Computed values

formula & symmetry & system & theory & remark & result \\
\hline
H-covered Si(110) with one adatom bound to each topmost Si & - & etch step (*Si)(*SiH)2SiBr + H2O(g) → (*Si)(*SiH)SiBr(OH) + *SiH2 (H2O breaking the Si-Si chain bond), supercell cross-section 1.25 nm² & r2SCAN+rVV10 & its k-points omit Γ, so the gap may be too wide & pre-reaction highest occupied energy level of the slab with respect to vacuum -5.47 eV; E_LUMO (slab, before reaction, vs. vacuum) -3.39 eV \\
4H-SiC & - & defect pair of a substitutional Cl impurity at the C site and a C-on-Si antisite defect, 4H polytype, charge 0, spin 1/2, on the hexagonal site of C and the quasi-cubic site of Si, about Cs symmetry, nucleus: Si with 4 C at 1.88 to 1.91 Å and 1 Si at 2.65 Å, 2.65 Å from the atom with the most spin, mean of 2 alike & HSE06 & the isotropic part lacks core polarization & smallest-magnitude principal value of the ²⁹Si hyperfine tensor -19.3 MHz; intermediate-magnitude principal value of the ²⁹Si hyperfine tensor -19.4 MHz; ²⁹Si A-tensor eigenvalue of greatest magnitude -23.1 MHz \\
diamond-cubic Ge & Fd-3m & Mn on Ge's site, at the measured lattice, charge -1, spin 2, about Cs symmetry, nucleus: Ge with 3 Ge at 2.42 to 2.46 Å and 1 Mn at 2.46 Å, 2.46 Å from the atom with the most spin, mean of 2 alike & HSE06 & - & local spin population from Voronoi analysis -0.046 electrons; local s-channel spin population (PAW-sphere projection) -0.009 electrons; Np↑ − Np↓ in the atom's PAW sphere -0.054 electrons; d-orbital spin population in the atom's PAW sphere 0.007 electrons \\
amorphous InGa3Zn2O8 with an amorphous Al2O3 overlayer & - & O atom (bonded to 2 Ga at 1.82 to 2.10 Å, 1 Zn at 2.01 Å and 1 In at 2.24 Å; 4.6 Å from the defect's centre; 4.6 Å into the amorphous InGa3Zn2O8 from the interface) at an O vacancy (charge +2; 6.5 Å into the amorphous InGa3Zn2O8 from the interface) in a stack & HSE06 & one small model of the interface; includes a wider rearrangement of the stack; atoms move off their sites & IAO atomic charge of oxygen in the electronic ground state -0.93 e \\
clean Ru(0001) & - & band of the in-plane vibration of H bonded to three Ru (the lower in wavenumber of 2 such; one mode per cell) at the reacting site after the step aniline → NHPh* + H* (aniline dissociates at a bond to H), supercell cross-section 1.0 nm² & PBEsol & not checked against measurements; the product may have lower forms & IIR per cell (E ⊥ surface) 0.1 km/mol \\
gaseous GeMe3Cl & - & name: chlorotrimethylgermane & binary-encounter-Bethe (BEB) theory on G0W0 levels//ωB97X-D3(BJ) & not checked against measurements & total cross section for ionization by electron impact at 100 eV 15.9 Å²; total cross section for ionization by electron impact at 200 eV 12.2 Å²; total cross section for ionization by electron impact at 500 eV 6.96 Å²; total cross section for ionization by electron impact at 1000 eV 4.16 Å² \\
single H atom, free-standing graphene, 21.8° tilt grain boundary of 5- and 7-rings & - & - & r2SCAN+rVV10 & r2SCAN+rVV10 missed the one such barrier measured; bonds of the sheet break open & energy of the penetration transition state with respect to the isolated atom 1.35 eV; relative energy at the transition state for passing through the sheet (reference ½ H2) 3.68 eV; transition-state energy for passing through, relative to an adatom on the pristine sheet 2.20 eV \\
bare Al(111) & - & ordered monolayer of the phosphonic acid C12H27O3P (R-PO(OH)2 → RPO3* + H2, R = dodecyl) & r2SCAN+rVV10 on rev-vdW-DF2 geometries & this kind of calculation missed its lab check; at one density or more, the molecules pull a cation off the surface, and may etch it & packing density with the lowest energy per molecule among 3.63, 4.15 and 4.84 4.84 molecules/nm² \\
o-HfO2 & Pca2_1 & defect pair of an O vacancy and a substitutional Si impurity at the Hf site, charge +1, spin 1/2, on the O site with 4 Hf at a mean 2.18 Å, about C1 symmetry, nucleus: O with 4 Hf at 2.12 to 2.23 Å, 2.21 Å from the atom with the most spin & r2SCAN on HSE06 geometries & the electron may be partly the host's own; in a test radical the isotropic part was over 25% off the all-electron value & ¹⁷O Fermi contact term -17.1 MHz; ¹⁷O anisotropic HFCC A_aniso (A∥ = A_iso + 2A_aniso) -4.25 MHz \\
P42/nmc tetragonal HfO2, Y on 6.25% of cation sites, compensating O vacancies on 1.56% of O sites & - & -2% biaxial strain relative to the polar phase's (001) plane, lowest-energy orientation for this phase, one Hf30Y2O63 SQS cell & r2SCAN+rVV10 & not checked against measurements & calculated band gap Eg (counting any defect levels) 4.83 eV \\
AlTi2C & P6_3/mmc & In interstitial defect & PBEsol on r2SCAN geometries & not checked against measurements; it pushes an atom of Al off its site & solution energy of In relative to bulk In 0.85 eV \\
O vacancy with added 2 F near the interface of amorphous Al2O3 on SnO(001) & - & distance from interface 1 into the SnO: 2.7 Å & r2SCAN+rVV10 & one site in one model; includes a wider rearrangement of the stack; a lower state of another sort isn't counted; its depth differs with its charge; not checked against measurements & energy change upon passivation, with atoms supplied by or released as F2 molecules and the Fermi energy at the center of the SnO bandgap (negative when exothermic) -7.64 eV; passivation reaction energy (negative if exothermic) from 2 HF, releasing H2 (Fermi level at mid-gap of SnO) -2.01 eV \\
aqueous-phase Si–O bond-breaking reaction between HF and SiH3-OH & - & 3 additional explicit water molecules, 1 M etchant, associative mechanism & LC-ωPBE-D3(BJ)/SMD//B3LYP-D4 & this method missed its lab check & G(INT2, adduct) − G(separated reactants) at 25 °C 9.6 kJ/mol; Gibbs free energy of the product complex relative to the separated reactants at 25 °C 15.1 kJ/mol \\
amorphous oxide with a metal composition of In:Ga:Zn = 1:3:6 & - & O atom (neighbours Zn at 1.83 Å (which has 2 O), Zn at 1.91 Å (4 O), Zn at 1.96 Å (4 O); 3.29 Å from the defect) at an O vacancy holding one H (charge 0; as H on metal; the missing O was bonded to 2 Ga and 2 Zn; nearest metals Zn at 2.0 Å, Zn at 2.1 Å, Ga at 2.1 Å, Ga at 2.3 Å and Zn at 3.1 Å) & r²SCAN & a learned potential made the glass; this form is never the stable one in HSE06 & l = 0 component of the spin population in the atom's PAW augmentation sphere 0.003 electrons; np↑ − np↓ within the atomic PAW sphere 0.059 electrons \\
rutile GeO2 & - & substitutional Ni impurity at the Ge site, charge -1, spin 1/2, about D2h symmetry, nucleus: Ni with 6 O at 1.88 to 2.00 Å, part of the defect and with the most spin & DD-PBE0 on HSE06 geometries & transition-metal guests' couplings missed their lab check; the orbital term is left out, and may be large & ⁶¹Ni anisotropic hyperfine interaction constant b (A∥ = a + 2b) -76.9 MHz \\
the reaction Al(CH3)Cl2* → AlCl2* + CH3* on Al/Cu-terminated η2-CuAl(001) (axes b < c < a) & - & - & optB88-vdW//rev-vdW-DF2 & the same calculation in rev-vdW-DF2 missed its lab check & Ea from the adsorbed reactant 0.65 eV; apparent activation energy relative to the gas-phase reactant -1.47 eV \\
In2O3 in the amorphous state & - & O atom (bonded to 3 In; 3.80 Å from the defect) at an O vacancy (charge +2; the missing O was bonded to 3 In; nearest metals In at 2.3 Å, In at 2.4 Å, In at 3.3 Å, In at 3.4 Å and In at 4.0 Å) & r²SCAN & such values missed their lab check; a learned potential made the glass; includes a lasting rearrangement of the glass & ¹⁷O QCC (C_Q) 3.75 MHz; EFG asymmetry parameter η 0.81 \\
adsorbed CH3CH(CH3)O on Pt(111) & - & - & rev-vdW-DF2 & this method missed its lab check & formation energy w.r.t. CH4(g) + H2O(g) + H2(g) 2.23 eV \\
SiO2 on the polar faces of 4H-SiC & - & Si atom (bonded to 3 O at 1.64 to 1.66 Å and 1 Si at 2.49 Å; 1.3 Å from the defect's centre; 4.6 Å into the amorphous SiO2 from the interface at the C face (000-1) of 4H-SiC) at an O vacancy (charge 0; 4.3 Å into the amorphous SiO2 from the interface at the C face (000-1) of 4H-SiC) in a stack & PBEsol ΔSCF on HSE06 geometries & atoms' shifts narrowly missed their lab check; one small model of the interface; the frozen core made Si's shifts 12% too large in test molecules & Si 2p BE shift vs. the same atom without the defect -0.67 eV; Si 2p ΔBE, initial-state part (with defect minus without, same atom) -0.11 eV; final-state component of the Si 2p CLS vs. the same atom in the defect-free cell -0.56 eV \\
amorphous oxide with a metal composition of In:Ga:Zn = 4:2:3 & - & O atom (bonded to 2 In, 1 Ga and 1 Zn; 2.54 Å from the defect) at an O vacancy with one H 3.7 Å away (charge -1; as H on metal; the missing O was bonded to 1 In, 1 Ga and 2 Zn; the metals nearest to the vacant site are Zn at 1.6 Å, In at 2.0 Å, In at 2.2 Å, Zn at 2.3 Å and Ga at 3.0 Å) & r²SCAN & such values missed their lab check; a learned potential made the glass; it may ionize in a larger cell; metals trap two of the electrons, and in HSE06 such forms are almost never as stable as charge +1 & ¹⁷O QCC (C_Q) 2.57 MHz; EFG asymmetry parameter η 0.59 \\
W(NtBu)2(NMe2)2 adsorbed on bare rutile TiO2(110) & - & coverage 0.65 per nm², reacted: split into WC10H24N3 (on O and Ti) and C2H6N (on Ti), 1 W-N bond opened & RPBE-D3//r2SCAN+rVV10 & not checked against measurements; depends on the slab's thickness; other products may be lower & energy change on reactive adsorption of the gas-phase molecule (negative if exothermic) -2.48 eV \\
gas-phase abstraction Rh(MeCp)(chd) + OH → Rh(cyclo[C(CH2)CHCHCHCH])(chd) + H2O & - & chd: 1,3-cyclohexadiene & ωB97X-D3(BJ) & - & net atomic charge of Rh in the first product by Hirshfeld partitioning 0.33 e; newly formed O–H bond distance in product 2 0.96 angstrom; MBO of the newly formed O–H bond in product 2 1.00; Hirshfeld charge of the oxygen atom in the second product -0.33 e \\
GaN & - & defect pair of a substitutional Cd impurity at the Ga site and a substitutional B impurity at the Ga site, charge -1, atom: N with 1 B at 1.57 Å, 2 Ga at 1.95 to 1.96 Å and 1 Cd at 2.21 Å, 1.6 Å from the defect & HSE06 ΔSCF on r2SCAN geometries & such values missed their lab check & ΔBE(N 1s) vs. defect-free bulk -0.77 eV \\
Al3Ru2 & I4/mmm & dissolved Fe, chemical potentials bounded by the elemental phases or spontaneous vacancy formation, competing compounds not considered & PBEsol on r2SCAN geometries & the same calculation in r2SCAN missed its lab check; this route is in doubt & equilibrium Ea for Ru-vacancy-assisted diffusion from the ground-state site, Ru-rich 6.10 eV; Q (V_Al mechanism, equilibrium, Ru-rich, from the most stable site) 2.72 eV; Q (V_Ru mechanism, equilibrium, Al-rich, from the most stable site) 3.69 eV; equilibrium Ea for Al-vacancy-assisted diffusion from the ground-state site, Al-rich 5.90 eV \\
gas-phase dissociation SiI(OMe)3 → Si(OMe)3 + I & - & - & CCSD(T)//ωB97X-D3(BJ) & not checked against measurements & BDE(0 K) 3.57 eV \\
reaction Hdmap* → dmap* + H* on Al-terminated NiAl(100) & - & Hdmap: 1-dimethylamino-2-propanol, dmap: 1-dimethylamino-2-propoxide & RPBE//rev-vdW-DF2 & - & Ea from the adsorbed reactant 0.23 eV; apparent activation energy relative to the gas-phase reactant -0.11 eV \\
bare wurtzite ZnO(10-10) & - & C atom (in C2H6Al; bonded to 3 H and Al) of the adsorbed product of the step AlMe3 → AlMe2* + Me*, coverage 0.75 per nm² & r2SCAN on r2SCAN+rVV10 geometries & the product may have lower forms & ground-state Bader charge of C -0.69 e; final-state Bader charge of C, including the core-hole charge -1.36 e; core-hole-induced increase in the adsorbate's Bader electron count (overestimates CT) 0.13 \\
ordered Hf0.5Zr0.5O2 & Pc & defect pair of a substitutional Y impurity at the Hf site and a substitutional La impurity at the Hf site, polar orthorhombic phase, Hf and Zr in alternate (001) planes, charge -1, spin 1/2, about C1 symmetry, nucleus: Zr with 7 O at 2.04 to 2.30 Å, 4.04 Å from the atom with the most spin & DD-PBE0 on HSE06 geometries & this charge is never the stable one; the isotropic part lacks core polarization & b(⁹¹Zr) (axial hf coupling, A∥ = a + 2b) -5.42 MHz \\
reaction Ni(CH2CHCH2)Cp(g) + 8 NH3(g) → Ni(s) + 8 HCN(g) + 13 H2(g) & - & - & RPBE//rev-vdW-DF2 & this method missed its lab check, putting depositions too far uphill & reaction energy from total electronic energies 14.97 eV; Gibbs reaction energy at 200 °C, all gases at 1 bar each 4.46 eV; Gibbs reaction energy at 300 °C, all gases at 1 bar each 2.88 eV; Gibbs reaction energy at 400 °C, all gases at 1 bar each 1.27 eV \\
second transition state in the aqueous cleavage of the Si-O bond of SiF3-OZr(OH)3 (a cluster model of a silicate of Zr) by acid hydrolysis with H3O⁺ & - & 3 further explicit waters, etchant at 1 mol/L, associative path; at this point: H transfer & ωB97M-V/SMD//B3LYP-D4 & - & Wiberg bond index (WBI) for the Si-O bond to the departing group 0.69; IAO charge on the central Si atom 1.99 e; q_IAO(leaving O) -0.94 e \\
hydroxylated (0001) surface of α-Al2O3 with a bridging OH density of 15.3 nm⁻² & - & surface O atom (bonded to 2 Al, and to N of the adsorbate; accepting an H bond from O; level with the adsorbate-free surface's top heavy atom) beside reacted atomic N (turned into NH (with H from the slab, on O)), coverage 0.73 × 10¹⁴ cm⁻² & r2SCAN ΔSCF on r2SCAN+rVV10 geometries & its lab check passed, but had no case like this; other products may be lower & O 1s binding energy (referenced to the vacuum level of the adsorbate-free surface, calibrated to one measured line) 536.60 eV; O 1s core-level shift with respect to the substrate line 2.36 eV; initial-state part of BE(O 1s) − BE(substrate O 1s) 1.94 eV; final-state component of the O 1s CLS (referenced to the substrate line) 0.42 eV \\
reaction AlCpCl* → Al(Cp)* + Cl* on Al-terminated Ni2Al3(10-11) & - & - & rev-vdW-DF2 & the saddle has no imaginary mode on a rigid slab; the saddle is mainly another motion than the bond's breaking & TS Al···Cl distance (bond cleavage) 2.51 angstrom; net charge on the adsorbate at the saddle point (Bader partitioning) -0.73 e; ZPVE correction to the forward barrier height 0.06 eV \\